Computed values

HSE06 with spin–orbit coupling run on AlxGa1−xAs (x = 0.3125)/Ge heterojunction on a (110) GaAs0.625P0.375 substrate (remark: this method failed a lab check: barrier for electrons) finished: CBM of Ge relative to Al0.3125Ga0.6875As = -0.317 eV
HSE06 with spin–orbit coupling run on AlxGa1−xN (x = 0.1875)/AlxGa1−xN (x = 0.5) heterojunction on a (0001) Al0.1875Ga0.8125N substrate finished: CBM of Al0.5Ga0.5N relative to Al0.1875Ga0.8125N = 0.361 eV, theoretical band gap of Al0.1875Ga0.8125N = 3.60 eV, theoretical band gap of Al0.5Ga0.5N = 4.20 eV
a dielectric-dependent hybrid with spin–orbit coupling run on β-Al0.5Ga1.5O3/β-Al1.5In0.25Ga0.25O3 on β-Ga2O3(001) finished: CBM of β-Al1.5In0.25Ga0.25O3 relative to β-Al0.5Ga1.5O3 = 0.520 eV, theoretical band gap of β-Al0.5Ga1.5O3 = 5.39 eV, theoretical band gap of β-Al1.5In0.25Ga0.25O3 = 6.21 eV
HSE06 with spin–orbit coupling run on InxGa1−xAs (x = 0.875)/InxAl1−xP (x = 0.8125) heterojunction on a (001) In0.75Al0.25As substrate finished: CBM of In0.8125Al0.1875P relative to In0.875Ga0.125As = 0.704 eV, VBM of In0.875Ga0.125As relative to In0.8125Al0.1875P = 0.418 eV, theoretical band gap of In0.875Ga0.125As = 0.353 eV, theoretical band gap of In0.8125Al0.1875P = 1.47 eV
HSE06 with spin–orbit coupling run on Ge/MgS1−xTex (x = 0.0625) heterojunction on a (110) GaAs substrate (remark: this method failed a lab check: barrier for electrons) finished: CBM of MgS0.9375Te0.0625 relative to Ge = 0.473 eV
HSE06 with spin–orbit coupling run on Si1−xGex (x = 0.875)/GaP1−xSbx (x = 0.6875) heterojunction on a (110) In0.25Ga0.75As substrate (remark: this method failed a lab check: barrier for electrons) finished: CBM of GaP0.3125Sb0.6875 relative to Si0.125Ge0.875 = 0.360 eV
HSE06 with spin–orbit coupling run on AlxGa1−xN (x = 0.1875)/AlxGa1−xN (x = 0.3125) heterojunction on a (10−10) Al0.1875Ga0.8125N substrate finished: CBM of Al0.3125Ga0.6875N relative to Al0.1875Ga0.8125N = 0.120 eV, theoretical band gap of Al0.1875Ga0.8125N = 3.62 eV, theoretical band gap of Al0.3125Ga0.6875N = 3.82 eV
HSE06 with spin–orbit coupling run on ZnTe/ZnxMg1−xTe (x = 0.5) heterojunction on a (001) MgSe0.6875Te0.3125 substrate finished: CBM of Zn0.5Mg0.5Te relative to ZnTe = 0.120 eV, VBM of ZnTe relative to Zn0.5Mg0.5Te = 0.326 eV, theoretical band gap of ZnTe = 1.98 eV, theoretical band gap of Zn0.5Mg0.5Te = 2.42 eV
HSE06 with spin–orbit coupling run on In0.5625Ga0.4375As/In0.75Ga0.25As0.5P0.5 on InP(001) finished: CBM of In0.75Ga0.25As0.5P0.5 relative to In0.5625Ga0.4375As = 0.149 eV, VBM of In0.5625Ga0.4375As relative to In0.75Ga0.25As0.5P0.5 = 0.211 eV, theoretical band gap of In0.5625Ga0.4375As = 0.601 eV, theoretical band gap of In0.75Ga0.25As0.5P0.5 = 0.960 eV
HSE06 with spin–orbit coupling run on In0.25Ga0.75As0.25Sb0.75/In0.25Al0.3125Ga0.4375As0.25Sb0.75 heterojunction on a (001) InAs substrate finished: CBM of In0.25Al0.3125Ga0.4375As0.25Sb0.75 relative to In0.25Ga0.75As0.25Sb0.75 = 0.332 eV, VBM of In0.25Ga0.75As0.25Sb0.75 relative to In0.25Al0.3125Ga0.4375As0.25Sb0.75 = 0.132 eV, theoretical band gap of In0.25Ga0.75As0.25Sb0.75 = 0.347 eV, theoretical band gap of In0.25Al0.3125Ga0.4375As0.25Sb0.75 = 0.811 eV
HSE06 with spin–orbit coupling run on InxGa1−xAs (x = 0.5)/InxAl1−xAs (x = 0.3125) heterojunction on a (001) In0.375Ga0.625As substrate finished: CBM of In0.3125Al0.6875As relative to In0.5Ga0.5As = 0.761 eV, VBM of In0.5Ga0.5As relative to In0.3125Al0.6875As = 0.382 eV, theoretical band gap of In0.5Ga0.5As = 0.708 eV, theoretical band gap of In0.3125Al0.6875As = 1.85 eV
HSE06 with spin–orbit coupling run on InxGa1−xN (x = 0.125)/AlN heterojunction on a (0001) GaN substrate finished: CBM of AlN relative to In0.125Ga0.875N = 1.72 eV, theoretical band gap of In0.125Ga0.875N = 2.75 eV, theoretical band gap of AlN = 5.08 eV
HSE06 with spin–orbit coupling run on GaSb/In0.6875Al0.3125As0.9375Sb0.0625 on In0.875Al0.125As(110) finished: CBM of In0.6875Al0.3125As0.9375Sb0.0625 relative to GaSb = -0.703 eV, VBM of GaSb relative to In0.6875Al0.3125As0.9375Sb0.0625 = 0.760 eV, theoretical band gap of GaSb = 0.674 eV, theoretical band gap of In0.6875Al0.3125As0.9375Sb0.0625 = 0.731 eV
HSE06 with spin–orbit coupling run on InxGa1−xN (x = 0.25)/GaN heterojunction on a (0001) GaN substrate finished: CBM of GaN relative to In0.25Ga0.75N = 0.656 eV, theoretical band gap of In0.25Ga0.75N = 2.30 eV, theoretical band gap of GaN = 3.22 eV
HSE06 with spin–orbit coupling run on InxGa1−xAs (x = 0.75)/In0.25Al0.6875Ga0.0625As0.5625Sb0.4375 heterojunction on a (001) InP substrate finished: CBM of In0.25Al0.6875Ga0.0625As0.5625Sb0.4375 relative to In0.75Ga0.25As = 1.10 eV, VBM of In0.75Ga0.25As relative to In0.25Al0.6875Ga0.0625As0.5625Sb0.4375 = -0.0811 eV, theoretical band gap of In0.75Ga0.25As = 0.448 eV, theoretical band gap of In0.25Al0.6875Ga0.0625As0.5625Sb0.4375 = 1.46 eV
HSE06 with spin–orbit coupling run on GaAs/AlP heterojunction on a (110) GaAs0.5625P0.4375 substrate finished: CBM of AlP relative to GaAs = -0.416 eV, VBM of GaAs relative to AlP = 1.15 eV, theoretical band gap of GaAs = 1.42 eV, theoretical band gap of AlP = 2.15 eV
HSE06 with spin–orbit coupling run on ZnxCd1−xSe (x = 0.6875)/Zn0.8125Cd0.125Mg0.0625Se heterojunction on a (001) Zn0.75Cd0.25Se substrate finished: CBM of Zn0.8125Cd0.125Mg0.0625Se relative to Zn0.6875Cd0.3125Se = 0.199 eV, VBM of Zn0.6875Cd0.3125Se relative to Zn0.8125Cd0.125Mg0.0625Se = 0.0503 eV, theoretical band gap of Zn0.6875Cd0.3125Se = 1.91 eV, theoretical band gap of Zn0.8125Cd0.125Mg0.0625Se = 2.16 eV
a dielectric-dependent hybrid with spin–orbit coupling run on β-Al0.25In0.25Ga1.5O3/β-AlGaO3 heterojunction on a (010) β-Ga2O3 substrate finished: CBM of β-AlGaO3 relative to β-Al0.25In0.25Ga1.5O3 = 1.10 eV, theoretical band gap of β-Al0.25In0.25Ga1.5O3 = 5.02 eV, theoretical band gap of β-AlGaO3 = 6.12 eV
HSE06 with spin–orbit coupling run on Si/Ge1−xSnx (x = 0.09375) heterojunction on a (001) Si0.72Ge0.28 substrate finished: CBM of Ge0.90625Sn0.09375 relative to Si = 0.503 eV, VBM of Si relative to Ge0.90625Sn0.09375 = -1.15 eV, theoretical band gap of Si = 0.940 eV, theoretical band gap of Ge0.90625Sn0.09375 = 0.296 eV
HSE06 with spin–orbit coupling run on Ge/Si0.375Ge0.625 on Si0.25Ge0.75(001) finished: CBM of Si0.375Ge0.625 relative to Ge = -0.172 eV, VBM of Ge relative to Si0.375Ge0.625 = 0.337 eV, theoretical band gap of Ge = 0.704 eV, theoretical band gap of Si0.375Ge0.625 = 0.869 eV
HSE06 with spin–orbit coupling run on In0.375Ga0.625As0.8125Sb0.1875/Al0.4375Ga0.5625As0.5Sb0.5 heterojunction on a (001) InP substrate finished: CBM of Al0.4375Ga0.5625As0.5Sb0.5 relative to In0.375Ga0.625As0.8125Sb0.1875 = 0.825 eV, VBM of In0.375Ga0.625As0.8125Sb0.1875 relative to Al0.4375Ga0.5625As0.5Sb0.5 = 0.0129 eV, theoretical band gap of In0.375Ga0.625As0.8125Sb0.1875 = 0.505 eV, theoretical band gap of Al0.4375Ga0.5625As0.5Sb0.5 = 1.34 eV
HSE06 with spin–orbit coupling run on AlxGa1−xN (x = 0.875)/AlN heterojunction on a (10−10) Al0.375Ga0.625N substrate finished: CBM of AlN relative to Al0.875Ga0.125N = 0.211 eV, theoretical band gap of Al0.875Ga0.125N = 5.02 eV, theoretical band gap of AlN = 5.37 eV
HSE06 with spin–orbit coupling run on AlxGa1−xN (x = 0.3125)/AlxGa1−xN (x = 0.125) heterojunction on a (0001) GaN substrate finished: CBM of Al0.125Ga0.875N relative to Al0.3125Ga0.6875N = -0.217 eV, theoretical band gap of Al0.3125Ga0.6875N = 3.80 eV, theoretical band gap of Al0.125Ga0.875N = 3.47 eV
HSE06 with spin–orbit coupling run on GaAs0.6875Sb0.3125/In0.0625Al0.8125Ga0.125As on In0.0625Al0.9375As(001) finished: CBM of In0.0625Al0.8125Ga0.125As relative to GaAs0.6875Sb0.3125 = 0.185 eV, VBM of GaAs0.6875Sb0.3125 relative to In0.0625Al0.8125Ga0.125As = 0.901 eV, theoretical band gap of GaAs0.6875Sb0.3125 = 0.882 eV, theoretical band gap of In0.0625Al0.8125Ga0.125As = 1.97 eV
a dielectric-dependent hybrid with spin–orbit coupling run on PbTiO3/NaTaxSb1−xO3 (x = 0.5) heterojunction on a (001) CaTiO3 substrate (remark: this method failed a lab check: barrier for electrons) finished: CBM of NaTa0.5Sb0.5O3 relative to PbTiO3 = 1.22 eV
HSE06 with spin–orbit coupling run on Si0.3125Ge0.625Sn0.0625/Si1−xGex (x = 0.6875) heterojunction on a (001) Ge substrate finished: CBM of Si0.3125Ge0.6875 relative to Si0.3125Ge0.625Sn0.0625 = -0.120 eV, VBM of Si0.3125Ge0.625Sn0.0625 relative to Si0.3125Ge0.6875 = 0.0602 eV, theoretical band gap of Si0.3125Ge0.625Sn0.0625 = 0.813 eV, theoretical band gap of Si0.3125Ge0.6875 = 0.753 eV
HSE06 with spin–orbit coupling run on GaAs1−xSbx (x = 0.5)/InxAl1−xAs (x = 0.25) heterojunction on a (001) In0.26Ga0.74As substrate finished: CBM of In0.25Al0.75As relative to GaAs0.5Sb0.5 = 0.186 eV, VBM of GaAs0.5Sb0.5 relative to In0.25Al0.75As = 0.923 eV, theoretical band gap of GaAs0.5Sb0.5 = 0.822 eV, theoretical band gap of In0.25Al0.75As = 1.93 eV
HSE06 with spin–orbit coupling run on In0.6875Ga0.3125As0.8125P0.1875/In0.375Al0.625As0.6875P0.3125 on In0.375Al0.625As0.6875P0.3125(001) finished: CBM of In0.375Al0.625As0.6875P0.3125 relative to In0.6875Ga0.3125As0.8125P0.1875 = 0.773 eV, VBM of In0.6875Ga0.3125As0.8125P0.1875 relative to In0.375Al0.625As0.6875P0.3125 = 0.487 eV, theoretical band gap of In0.6875Ga0.3125As0.8125P0.1875 = 0.693 eV, theoretical band gap of In0.375Al0.625As0.6875P0.3125 = 1.95 eV
HSE06 with spin–orbit coupling run on InAs/Al0.5625Ga0.4375As0.5625Sb0.4375 heterojunction on a (001) InP substrate finished: CBM of Al0.5625Ga0.4375As0.5625Sb0.4375 relative to InAs = 1.09 eV, VBM of InAs relative to Al0.5625Ga0.4375As0.5625Sb0.4375 = 0.0463 eV, theoretical band gap of InAs = 0.319 eV, theoretical band gap of Al0.5625Ga0.4375As0.5625Sb0.4375 = 1.46 eV
HSE06 with spin–orbit coupling run on InxAl1−xAs (x = 0.75)/In0.1875Al0.8125As0.25Sb0.75 heterojunction on a (001) GaSb substrate finished: CBM of In0.1875Al0.8125As0.25Sb0.75 relative to In0.75Al0.25As = 1.03 eV, VBM of In0.75Al0.25As relative to In0.1875Al0.8125As0.25Sb0.75 = -0.203 eV, theoretical band gap of In0.75Al0.25As = 0.631 eV, theoretical band gap of In0.1875Al0.8125As0.25Sb0.75 = 1.46 eV
a dielectric-dependent hybrid with spin–orbit coupling run on KTaO3/KTaxNb1−xO3 (x = 0.5) heterojunction on a (001) GdScO3 substrate (remark: this method failed a lab check: barrier for electrons) finished: CBM of KTa0.5Nb0.5O3 relative to KTaO3 = -0.366 eV
HSE06 with spin–orbit coupling run on GaN/In0.375Ga0.625N on In0.125Ga0.875N(0001) finished: CBM of In0.375Ga0.625N relative to GaN = -0.859 eV, theoretical band gap of GaN = 3.04 eV, theoretical band gap of In0.375Ga0.625N = 1.87 eV